First-principles data

substitutional P on one Si site 4.1 Å below the Si-terminated NbSi2(10-12) surface was studied in rev-vdW-DF2, where its z(P) − z(top atoms of clean surface) equals -4.16 Å, its shift of P from its lattice site equals 0.03 Å, its P–Nb NN distance equals 2.52 Å, its P–Si NN distance equals 2.61 Å, its AIM atomic charge q_P equals -0.92 e and its maximum host-atom displacement equals 0.09 Å.

substitutional P on one Si site 3.2 Å below the Si-terminated Mo3Si(110) surface was studied in rev-vdW-DF2, where its z(P) − z(top atoms of clean surface) equals -3.24 Å, its shift of P from its lattice site equals 0.01 Å, its P–Mo NN distance equals 2.61 Å, its AIM atomic charge q_P equals -0.95 e and its maximum host-atom displacement equals 0.03 Å.

P in place of one Pd atom 3.9 Å below the Pd(100) surface was studied in rev-vdW-DF2, where its z(P) − z(top atoms of clean surface) equals -3.34 Å, its shift of P from its lattice site equals 0.55 Å, its P–Pd NN distance equals 2.39 Å, its AIM atomic charge q_P equals 0.20 e and its maximum host-atom displacement equals 0.10 Å.

P in place of one Mo atom 2.4 Å below the Si-terminated hexagonal MoSi2(10-11) surface (P relaxes off the site) was studied in rev-vdW-DF2 (remark: metastable, as a structure with a displaced host atom lies lower), where its z(P) − z(top atoms of clean surface) equals -0.87 Å, its shift of P from its lattice site equals 1.72 Å, its P–Si NN distance equals 2.21 Å, its AIM atomic charge q_P equals -1.22 e and its maximum host-atom displacement equals 0.97 Å.

P in place of one Ti atom 4.2 Å below the Al-terminated γ-TiAl(110) surface (indices of the four-atom cell) was studied in rev-vdW-DF2, where its z(P) − z(top atoms of clean surface) equals -4.20 Å, its shift of P from its lattice site equals 0.05 Å, its P–Ti NN distance equals 2.49 Å, its P–Al NN distance equals 2.86 Å, its AIM atomic charge q_P equals -1.54 e and its maximum host-atom displacement equals 0.38 Å.

a single P dopant replacing a host atom 5.2 Å under the Rh(110) surface was studied in rev-vdW-DF2, where its z(P) − z(top atoms of clean surface) equals -5.02 Å, its shift of P from its lattice site equals 0.21 Å, its P–Rh NN distance equals 2.44 Å, its AIM atomic charge q_P equals 0.03 e and its maximum host-atom displacement equals 0.04 Å.

P-doped stepped Ir(211) (one dopant atom on the Ir site 4.6 Å below the surface) was studied in rev-vdW-DF2, where its z(P) − z(top atoms of clean surface) equals -4.84 Å, its shift of P from its lattice site equals 0.32 Å, its P–Ir NN distance equals 2.49 Å, its AIM atomic charge q_P equals 0.18 e and its maximum host-atom displacement equals 0.04 Å.

P_Ti defect at a depth of 4.2 Å in Si-terminated C49-TiSi2(021) (axes a < c < b, P relaxes off the site) was studied in rev-vdW-DF2 (remark: the real surface would probably be partly covered by its own adatoms), where its z(P) − z(top atoms of clean surface) equals -3.62 Å, its shift of P from its lattice site equals 0.82 Å, its P–Si NN distance equals 2.26 Å, its P–Ti NN distance equals 2.68 Å, its AIM atomic charge q_P equals -1.09 e and its maximum host-atom displacement equals 0.26 Å.

P in place of one Ta atom 4.2 Å below the Si-terminated TaSi2(10-12) surface (P relaxes off the site) was studied in rev-vdW-DF2 (remark: metastable, as a structure with a displaced host atom lies lower), where its z(P) − z(top atoms of clean surface) equals -3.84 Å, its shift of P from its lattice site equals 0.87 Å, its P–Si NN distance equals 2.33 Å, its P–Ta NN distance equals 2.59 Å, its AIM atomic charge q_P equals -0.91 e and its maximum host-atom displacement equals 0.37 Å.

P in place of one N atom 4.8 Å below the N-terminated ε-TaN(10-11) surface was studied in rev-vdW-DF2, where its z(P) − z(top atoms of clean surface) equals -4.78 Å, its shift of P from its lattice site equals 0.11 Å, its P–Ta NN distance equals 2.25 Å, its AIM atomic charge q_P equals -1.16 e and its maximum host-atom displacement equals 0.29 Å.

P in place of one Mo atom 4.4 Å below the Mo(110) surface was studied in rev-vdW-DF2, where its z(P) − z(top atoms of clean surface) equals -4.52 Å, its shift of P from its lattice site equals 0.15 Å, its P–Mo NN distance equals 2.61 Å, its AIM atomic charge q_P equals -0.85 e and its maximum host-atom displacement equals 0.08 Å.

Within rev-vdW-DF2, Al/Co-terminated CoAl(110) with one outermost Al atom replaced by P is found to have a z(P) − z(top atoms of clean surface) of -0.18 Å, a shift of P from its lattice site of 0.18 Å, a P–Co NN distance of 2.32 Å, an AIM atomic charge q_P of -0.51 e and a maximum host-atom displacement of 0.14 Å.

Within rev-vdW-DF2, P in place of one Si atom 5.3 Å below the Si-terminated ZrSi2(021) surface (axes c < a < b) is found to have a z(P) − z(top atoms of clean surface) of -5.27 Å, a shift of P from its lattice site of 0.02 Å, a P–Si NN distance of 2.61 Å, a P–Zr NN distance of 2.76 Å, an AIM atomic charge q_P of -0.99 e and a maximum host-atom displacement of 0.05 Å.

Within rev-vdW-DF2, substitutional P on one Al site 2.8 Å below the Al-terminated RuAl(100) surface is found to have a z(P) − z(top atoms of clean surface) of -2.85 Å, a shift of P from its lattice site of 0.03 Å, a P–Ru NN distance of 2.48 Å, a P–Al NN distance of 2.91 Å, an AIM atomic charge q_P of -0.20 e and a maximum host-atom displacement of 0.10 Å.

Within rev-vdW-DF2, P_Ni in FM Ni(100) (site depth 1.7 Å) is found to have a z(P) − z(top atoms of clean surface) of -1.91 Å, a shift of P from its lattice site of 0.22 Å, a P–Ni NN distance of 2.24 Å, an AIM atomic charge q_P of -0.12 e, a change in the slab's magnetic moment of -3.1 μB and a maximum host-atom displacement of 0.44 Å.

Within rev-vdW-DF2, P substituting for one Si atom at a depth of 4.9 Å in Ni/Si-terminated NiSi(111) (cell edges b₀ < a₀ < c₀) is found to have a z(P) − z(top atoms of clean surface) of -4.96 Å, a shift of P from its lattice site of 0.04 Å, a P–Ni NN distance of 2.22 Å, a P–Si NN distance of 2.71 Å, an AIM atomic charge q_P of -0.23 e and a maximum host-atom displacement of 0.08 Å.

Within rev-vdW-DF2, P-doped Ti(0001) (one substitutional P in the topmost layer) (remark: magnetic, but relaxed without spin) is found to have a z(P) − z(top atoms of clean surface) of 0.02 Å, a shift of P from its lattice site of 0.03 Å, a P–Ti NN distance of 2.73 Å, an AIM atomic charge q_P of -1.63 e and a maximum host-atom displacement of 0.16 Å.

Within rev-vdW-DF2, Al-terminated Al3Ta(110) with one Al atom in the surface plane replaced by P is found to have a z(P) − z(top atoms of clean surface) of -0.14 Å, a shift of P from its lattice site of 0.14 Å, a P–Al NN distance of 2.51 Å, a P–Ta NN distance of 2.76 Å, an AIM atomic charge q_P of -1.62 e and a maximum host-atom displacement of 0.05 Å.

Within rev-vdW-DF2, P in place of one Si atom in the top plane of the Si-terminated MnP-type RhSi(011) surface (cell edges b₀ < a₀ < c₀) is found to have a z(P) − z(top atoms of clean surface) of 0.13 Å, a shift of P from its lattice site of 0.13 Å, a P–Rh NN distance of 2.37 Å, a P–Si NN distance of 2.56 Å, an AIM atomic charge q_P of -0.06 e and a maximum host-atom displacement of 0.10 Å.

Within rev-vdW-DF2, P-doped stepped Ru(10-15) (one dopant atom on the Ru site 2.3 Å below the surface) is found to have a z(P) − z(top atoms of clean surface) of -2.39 Å, a shift of P from its lattice site of 0.13 Å, a P–Ru NN distance of 2.43 Å, an AIM atomic charge q_P of -0.12 e and a maximum host-atom displacement of 0.22 Å.

Within rev-vdW-DF2, substitutional P at the Al site 4.3 Å below the Al/Rh-terminated RhAl(110) surface is found to have a z(P) − z(top atoms of clean surface) of -4.31 Å, a shift of P from its lattice site of 0.01 Å, a P–Rh NN distance of 2.43 Å, an AIM atomic charge q_P of -0.03 e and a maximum host-atom displacement of 0.11 Å.

Within rev-vdW-DF2, P-doped W(110) (one substitutional P in the topmost layer) is found to have a z(P) − z(top atoms of clean surface) of 0.03 Å, a shift of P from its lattice site of 0.03 Å, a P–W NN distance of 2.70 Å, an AIM atomic charge q_P of -0.83 e and a maximum host-atom displacement of 0.05 Å.

Within rev-vdW-DF2, P substituting for one Ir atom at a depth of 2.3 Å in Al/Ir-terminated IrAl(110) (off-site relaxation of P) is found to have a z(P) − z(top atoms of clean surface) of -1.50 Å, a shift of P from its lattice site of 0.99 Å, a P–Ir NN distance of 2.39 Å, a P–Al NN distance of 2.50 Å, an AIM atomic charge q_P of -0.61 e and a maximum host-atom displacement of 0.71 Å.

P substituting for one Ni atom at a depth of 0.2 Å in Al/Ni-terminated NiAl(110) (off-site relaxation of P) was studied in rev-vdW-DF2, where its z(P) − z(top atoms of clean surface) equals 0.78 Å, its shift of P from its lattice site equals 1.27 Å, its P–Ni NN distance equals 2.31 Å, its P–Al NN distance equals 2.39 Å, its AIM atomic charge q_P equals -1.35 e and its maximum host-atom displacement equals 0.14 Å.